DFT results

| compound | symmetry | case | functional | remark | result |
|---|---|---|---|---|---|
| In3GaAl2Sb6 | P-4m2 | - | r2SCAN | doubtful: it includes the strain energy of another functional's geometry | formation energy -0.23 eV per atom |
| SnS2 | - | free-standing 2D crystal, 2L, θ = 180°, S aligned over a deeper S atom | PBE+D3(BJ) | - | interlayer binding energy Eb of the two sheets 0.302 J/m2 |
| Al4SbAsBi2 | P-4m2 | superlattice with a 2 + 2 repeat | PBEsol | - | mass per unit volume 5.207 g/cm^3; average nearest-neighbor distance 2.630 Å; a 4.339 Å; lattice parameter c 24.48 Å; avg. distance from Sb to its 4 NNs 2.667 Å; avg. distance from As to its 4 NNs 2.538 Å |
| PtNiSi2 | Pmn21 | - | r2SCAN | - | theoretical band-gap energy 0.00 eV |
| InTe | - | sheet | r2SCAN+rVV10 | - | ionization potential (IP) 5.74 eV |
| GaSe | - | free-standing 2D crystal, bilayer, parallel stacking, Se over Ga | r2SCAN+D3(BJ) | - | interlayer binding energy Eb of the two sheets 0.253 J/m2 |
| TaMoN2 | P-6m2 | - | LDA | doubtful: it includes the strain energy of another functional's geometry | formation energy -1.09 eV per atom |
| Cd2ZnHgSe2Te2 | Pm | superlattice with a 1 + 1 repeat | PBE | - | theoretical band-gap energy 0.00 eV |
| PbSiC2 | P63mc | - | HSE06@PBE | - | theoretical band-gap energy 1.07 eV |
| Ru2Cu | P-3m1 | - | LDA | - | theoretical band-gap energy 0.00 eV |
| ordered In0.5Ga0.5Se | - | free-standing 2D crystal, bilayer, parallel stacking, Se over Ga | PBE+D3(BJ) | doubtful | ionization potential (IP) 5.37 eV |
| Bi2SSe2 | - | free-standing 2D crystal | PBEsol+D3(BJ) | - | ionization potential (IP) 5.81 eV |
| PdPtNi2Zn4 | Pmmm | superlattice with a 1 + 1 repeat | r2SCAN | - | DOS near EF (about ±0.4 eV) 0.279 states/eV per atom |
| WS2 | - | free-standing 2D crystal, bilayer, parallel stacking, S over S | LDA | - | ionization potential (IP) 5.81 eV |
| BaAsP | P6/mmm | superlattice with a 1 + 1 repeat | PBE | - | formation energy -0.70 eV per atom |
| ZnCdC2O6 | R32 | superlattice with a 2 + 2 repeat | HSE06@PBE | - | theoretical band-gap energy 5.15 eV |
| HgZnSiS4 | I-4 | - | PBEsol | - | me* 0.24 m_e |
| VGeSi | F222 | - | SevenNet-l3i5 (machine-learned potential) | - | formation energy -0.30 eV per atom |
| InSbSe2Te | - | free-standing 2D crystal, 2L, θ = 180°, Te atop Se | RPBE+D3 | doubtful | electron affinity (EA) 5.47 eV |
| InGaS2 | - | sheet, two layers, turned 180°, S over Ga | HSE06@PBE | doubtful | electron affinity (EA) 3.95 eV |
| HfSe2 | - | free-standing 2D crystal, bilayer, parallel stacking, Se over Se | PBE+D3(BJ) | - | a 3.632 Å; average nearest-neighbor distance 2.691 Å; vertical height h between the lowest and highest atoms 10.34 Å; center-to-center interlayer distance 6.967 Å |
| Ta2NbCrP4 | Pmn21 | superlattice with a 2 + 2 repeat | PBE | - | formation energy -0.79 eV per atom |
| LaScAg2O4 | P2/m | superlattice with a 1 + 1 repeat | LDA | - | theoretical band-gap energy 2.33 eV |
| MoSeTe | - | sheet, two layers, parallel, Te over a hollow | LDA | - | interlayer binding energy Eb of the two sheets 0.259 J/m2 |